DFT results

r2SCAN+rVV10 gives one H2 molecule in amorphous phase of Ga₂O₃ (at one cell's bottleneck, in a ring of 4 Ga and 4 O atoms, centred 1.98 Å from the nearest atom of the undisturbed glass, closest contact H to O 1.89 Å) (remark: not checked against measurements; a learned potential made the glass; for the intact gas, which may also react with the glass; a lower site may be missing) a barrier to diffusion (highest point of the easiest path through the glass, relative to the lowest site) of 1.22 eV. rev-vdW-DF2//r2SCAN+rVV10 gives the reaction Si2H6(g) → SiH3* + SiH3* (dissociative adsorption) at two neighbouring rebonded atoms at a step's foot (bare Si and bare Si) on stepped silicon (001)-(2×1) surface, rebonded SB edge structure, all other surface sites capped by H (4.73 nm² cell) (remark: not checked against measurements) an adsorption energy before reaction (negative if bound) of -0.44 eV and a reaction energy (from the separated reactants to the product) of -2.74 eV. scalar-relativistic r2SCAN predicts that an isolated pair of neutral Ru and Hg atoms (lowest electronic state found, relative to the separate atoms) (remark: not checked against measurements) has an interaction energy (1.5 Å apart) of 33.70 eV, an interaction energy (1.6 Å apart) of 22.50 eV, an interaction energy (1.8 Å apart) of 9.272 eV, an interaction energy (2 Å apart) of 3.468 eV, an interaction energy (2.2 Å apart) of 1.063 eV and an interaction energy (2.4 Å apart) of -0.034 eV. HSE06 hybrid DFT gives Fᵢ in fluorite CaF₂ (in its lowest form at each charge) (remark: the supercell may bias an open shell's anisotropy; not checked against measurements) a transition level above the valence band top at a hydrostatic volume change of -1.5% (0/-1) of 1.990 eV, a transition level above the valence band top at a hydrostatic volume change of +1.5% (0/-1) of 1.958 eV, a transition level above the valence band top at -2% biaxial strain in the (001) plane in the most favourable orientation (0/-1) of 1.932 eV, a transition level above the valence band top at +2% biaxial strain in the (001) plane in the most favourable orientation (0/-1) of 1.826 eV, a transition level above the valence band top at -1% strain under uniaxial stress along [110] in the most favourable orientation (0/-1) of 1.986 eV and a transition level above the valence band top at +1% strain under uniaxial stress along [110] in the most favourable orientation (0/-1) of 1.969 eV. PBEsol ΔSCF on r2SCAN+rVV10 geometries predicts that a surface N atom (bonded to 4 Al; 2.7 Å below the surface's top heavy atom; one of 6 alike) of AlN(10-10), with one NH2 on each top Al and one H on each top N (remark: its lab check passed, but had no case like this) has a core-level N 1s binding energy (from the vacuum level, calibrated to one measured line) of 400.99 eV and a core-level N 1s binding-energy shift (relative to the substrate's own line) of 0.05 eV. ωB97M-V/C-PCM//B3LYP-D4 predicts that the process HF + V(O)(OH)₂(OV(O)(OH)₂) → V(O)F(OH)₂ + V(O)(OH)₃ in the aqueous phase (undissociated molecules at 1 mol/L in pure water, no explicit solvent) (remark: checked against only a few measurements) has a Gibbs energy of reaction at 25 °C of -19.0 kJ/mol. r2SCAN meta-GGA predicts that an O atom (bonded to 1 Ga and 3 Zn; to 4 Zn without the defect; 3.45 Å from the defect) at interstitial H (charge +1; as a hydroxyl; nearest metals Ga at 2.5 Å, Zn at 2.7 Å, In at 2.8 Å, Ga at 3.4 Å and Ga at 3.4 Å) in amorphous In-Ga-Zn oxide (In:Ga:Zn = 1:3:2) (remark: such values missed their lab check; a learned potential made the glass) has a quadrupole coupling C_Q of ¹⁷O of 5.04 MHz and a field-gradient asymmetry η of 0.51. ωB97M-V//ωB97X-D3(BJ) predicts that vapor-phase RuBr(CO)₃ splitting into neutral RuBr(CO)₂ and CO fragments (remark: not checked against measurements) has a bond dissociation energy at 0 K of 1.22 eV. HSE06 on r2SCAN geometries gives a Ga atom (bonded to 4 O; 3.85 Å from the defect) at an O vacancy (charge +2; the missing O was bonded to 2 Ga and 1 Zn; nearest metals Ga at 1.9 Å, Ga at 2.0 Å, Zn at 2.7 Å, Zn at 2.8 Å and Zn at 3.2 Å) in amorphous InGaZnO₄ cooled from the melt at 3 K/ps (remark: such values missed their lab check; a learned potential made the glass) a quadrupole coupling C_Q of ⁷¹Ga of -18.0 MHz. harmonic transition-state theory on RPBE//rev-vdW-DF2 predicts that *BH₃ + *F → *BH₂ + *HF on Mo(111) has a log10 of the forward rate constant in s⁻¹ (200 °C, per site at unit coverages) of -1.2, a log10 of the forward rate constant in s⁻¹ (300 °C, per site at unit coverages) of 1.3, a log10 of the forward rate constant in s⁻¹ (400 °C, per site at unit coverages) of 3.1 and a log10 of the backward rate constant in s⁻¹ (300 °C, per site at unit coverages) of 11.8. PBE0-D3(BJ)//ωB97X-D3(BJ) gives the gas-phase dissociative electron attachment e⁻ + ZnMe(dmae) → Zn(dmae)⁻ (rearranged) + CH3 (dmae: 2-dimethylaminoethoxo) (remark: not checked against measurements) a thermochemical threshold energy at 0 K of 1.91 eV. harmonic transition-state theory on RPBE//rev-vdW-DF2 predicts that CH₃NH(ads) → CH₃N(ads) + H(ads) on HfN(100) with mixed Hf/N termination (remark: the program warned about an electronic state) has a log10 of the forward rate constant in s⁻¹ (200 °C) of 1.0, a log10 of the forward rate constant in s⁻¹ (300 °C) of 3.3, a log10 of the forward rate constant in s⁻¹ (400 °C) of 5.0 and a log10 of the backward rate constant in s⁻¹ (300 °C, per site at unit coverages) of 1.0. r2SCAN-D4//PBE0-D3(BJ) predicts that the gas-phase reaction SbH2I → SbH + HI (remark: not checked against measurements) has a reaction enthalpy at 298 K of 172.4 kJ/mol. optB88-vdW//r2SCAN+rVV10 predicts that the reaction AlMe3 → AlMe2* + Me* (AlMe3 = trimethylaluminium) at a full inhibitor layer of acetic acid (bound by AcOH + OH* → C2H3O2* + H2O; 5.4 per nm²), less one molecule per cell, on amorphous Al₂O₃ with 7.2 OH per 100 Å² of surface (1.11 nm² cell) (remark: not checked against measurements; one patch of a glass that a learned potential made; other bonds change too; the reference layer relaxed to a lower form; the slab has a lower form) has a reaction energy (from the separated reactants to the adsorbed products) of 0.15 eV. r2SCAN+rVV10 predicts that one Ti atom on free-standing graphene with a single C vacancy whose 3 rim atoms are replaced by N (where it lands) has a Bader charge of Ti of 1.42 e and a shortest Ti-N distance of 1.93 Å. HSE06 on r2SCAN geometries gives an O atom (neighbours Ga at 1.83 Å (which has 3 O), Ga at 1.91 Å (5 O), Ga at 1.93 Å (5 O); 2.63 Å from the defect) at an O vacancy (charge +1; the missing O was bonded to 4 Ga; nearest metals Ga at 1.9 Å, Ga at 2.2 Å, Ga at 2.3 Å, Ga at 2.4 Å and Ga at 3.5 Å) in indium gallium oxide (amorphous, 1 In per 5 Ga) (remark: a learned potential made the glass; it may ionize in a larger cell; this form is never the stable one in HSE06) a net s spin on the atom (in its PAW sphere) of 0.009 electrons and a net p spin on the atom (in its PAW sphere) of 0.046 electrons. r2SCAN meta-GGA predicts that Liᵢ in B1 MgO (in the lowest form on its migration path) (remark: not checked against measurements) has a relaxation volume (charge +1, Fermi level at the valence band top) of 8.8 Å³ and a relaxation volume (charge +1, Fermi level at the conduction band bottom) of 18.6 Å³. r2SCAN+rVV10 gives a 2-atom Mo cluster on Cu(100) (lowest flat-lying form) a shortest Mo-Mo distance within the cluster of 2.06 Å, a shortest distance to a surface Cu atom of 2.56 Å, a net Bader charge on the cluster of 0.53 e, a net Hirshfeld spin moment on the cluster of 0.0 μB and an adhesion energy against the free cluster frozen in this shape (positive if bound) of 4.93 eV. ωB97M-V//ωB97X-D3(BJ) gives the gas-phase dissociation SnFCl3⁺ → SnCl3 + F⁺ (remark: not checked against measurements) a dissociation energy at 0 K of 10.45 eV. rev-vdW-DF2 gives gaseous Cu2(C12H30N5Si2)2 (C12H30N5Si2 has SMILES CN(C)C(=N[Si](C)(C)C)N=C([N-][Si](C)(C)C)N(C)C) (from the crystal with space group C2/c, 2 formula units per primitive cell) a dipole moment of 2.77 D and a mean Cu-N bond length of 1.869 Å. rev-vdW-DF2 gives the band of the antisymmetric Hf-O stretch of O bonded to three Hf (mixed with the skeletal bend at Hf bonded to Cl and six O; one mode per cell) at the reacting site before the step O-H* + O-HfCl3* → (O)2HfCl2* + HCl (earlier: HfCl4 binds at O-H and loses Cl as HCl) on hydroxylated monoclinic HfO₂(1̄11) with terminal and bridging OH densities of 2.3 and 2.3 nm⁻² respectively (1.3 nm² cell) (remark: such values missed their lab check in r2SCAN+rVV10) a harmonic wavenumber of 647 cm-1. vdW-DF2 predicts that WF₆ over a complete fcc-hollow H adlayer on Ru(0001) (coverage 0.99 per nm², intact) (remark: not checked against measurements) has an adsorption energy (negative if bound) of -0.35 eV. ωB97M-V/SMD//B3LYP-D4 gives P-O cleavage in PO(OH)₂-OSi(OH)₃ (cluster model of PSG, water as reactant and solvent) (3 further explicit waters, in pure water, associative path) (remark: this method missed its lab check) a gas-phase electronic part of the Gibbs energy barrier at 25 °C of 177.5 kJ/mol, a continuum solvation part of the Gibbs energy barrier at 25 °C of -42.1 kJ/mol, a zero-point part of the Gibbs energy barrier at 25 °C of -0.9 kJ/mol, a thermal enthalpy part of the Gibbs energy barrier at 25 °C of -3.6 kJ/mol and an entropic (-TΔS) part of the Gibbs energy barrier at 25 °C of 7.0 kJ/mol. r2SCAN meta-GGA gives migration of the Mg interstitial in TiSi₂ (#70) (axes a < b < c) (remark: not checked against measurements; a lower, disordered structure isn't counted) a migration barrier (along [101]) of 0.55 eV, a migration barrier (in all three dimensions) of 0.97 eV, a solution energy at the highest saddle (against bulk Mg) of 4.30 eV, an energy of the true interstitial above the lowest form, where it takes a host atom's site of 0.40 eV and a migration barrier as a true interstitial, never resting on a host atom's site of 0.96 eV.